Computed values

crystal & case & theory & remark & result \\
\hline
aqueous complexation of [Fe(C$_6$H$_4$O$_2$)(H$_2$O)$_4$]⁺ by C$_6$H$_4$O$_2$²⁻ yielding [Fe(C$_6$H$_4$O$_2$)$_2$(H$_2$O)$_2$]⁻ + 2 H$_2$O & ligand, in any protonation state: catecholate & r2SCAN-D4/SMD//B3LYP-D4 with no outer waters & the same calculation in ωB97M-V/SMD missed its lab check; the method's mean absolute error on like measurements is 8.8 log units; a ligand is largely a radical, so the oxidation state is only formal & common logarithm of the equilibrium binding constant at 25 °C 31.6 \\
conversion of [Ru(H$_2$O)$_6$]²⁺ to [Ru(C$_2$H$_8$N$_2$)(H$_2$O)$_4$]²⁺ in water with uptake of one C$_2$H$_8$N$_2$ and loss of 2 H$_2$O & ligand, in any protonation state: ethylenediamine & ωB97M-V/SMD//B3LYP-D4 with no outer waters & this method missed its lab check; the method's mean absolute error on like measurements is 8.1 log units & common logarithm of the equilibrium binding constant at 25 °C 22.3; standard Gibbs energy of reaction (Δ$_r$G°) at 25 °C -127.3 kJ/mol \\
displacement of 2 H$_2$O from [Pb(H$_2$O)$_6$]²⁺(aq) by H$_2$PO$_4$⁻(aq) to form [Pb(H$_2$PO$_4$)(H$_2$O)$_4$]⁺(aq) & ligand, in any protonation state: phosphate & DLPNO-CCSD(T)/CBS//B3LYP-D4 plus ωB97M-V/SMD solvation with no outer waters & the same calculation in ωB97M-V/SMD missed its lab check; the method's mean absolute error on like measurements is 9.5 log units & common logarithm of the equilibrium binding constant at 25 °C 6.2 \\
formation of [Co(NH$_3$)$_4$(H$_2$O)$_2$]³⁺ from [Co(NH$_3$)$_3$(H$_2$O)$_3$]³⁺ and NH$_3$ in water with loss of H$_2$O & - & ωB97M-V/C-PCM//B3LYP-D4 with no outer waters & the same calculation in ωB97M-V/SMD missed its lab check; a species may have a lower form & common logarithm of the equilibrium binding constant at 25 °C 10.0 \\
aqueous-phase ligand substitution ([Cu(H$_2$O)$_4$]⁺ + C$_2$H$_3$N$_3$ → [Cu(C$_2$H$_3$N$_3$)(H$_2$O)$_2$]⁺ + 2 H$_2$O) & ligand, in any protonation state: 1,2,3-triazole & ωB97M-V/SMD//B3LYP-D4 with 12 explicit outer waters & this method missed its lab check; the method's mean absolute error on like measurements is 1.8 log units & common logarithm of the equilibrium binding constant at 25 °C 3.6; standard Gibbs energy of reaction (Δ$_r$G°) at 25 °C -20.4 kJ/mol \\
HPO$_4$²⁻ binding to [In(H$_2$O)$_6$]³⁺ in water to give [In(HPO$_4$)(H$_2$O)$_5$]⁺ with release of H$_2$O & ligand, in any protonation state: phosphate & r2SCAN-D4/SMD//B3LYP-D4 with no outer waters & the same calculation in ωB97M-V/SMD missed its lab check; the method's mean absolute error on like measurements is 8.8 log units & common logarithm of the equilibrium binding constant at 25 °C 23.0 \\
the aqueous equilibrium [Mn(H2O)6]²⁺ + C2H3N3 ⇌ [Mn(C2H3N3)(H2O)5]²⁺ + H2O & ligand, in any protonation state: 1,2,4-triazole & ωB97M-V/C-PCM//B3LYP-D4 with no outer waters & the same calculation in ωB97M-V/SMD missed its lab check & common logarithm of the equilibrium binding constant at 25 °C 2.4 \\
aqueous complexation of the [Co(C$_2$H$_4$NO$_2$)(H$_2$O)$_4$]⁺ cation by the C$_2$H$_4$NO$_2$⁻ anion to produce [Co(C$_2$H$_4$NO$_2$)$_2$(H$_2$O)$_2$] + 2 H$_2$O & ligand, in any protonation state: glycinate & r2SCAN-D4/SMD//B3LYP-D4 with 12 explicit outer waters & the same calculation in ωB97M-V/SMD missed its lab check; the method's mean absolute error on like measurements is 1.9 log units & common logarithm of the equilibrium binding constant at 25 °C 4.9 \\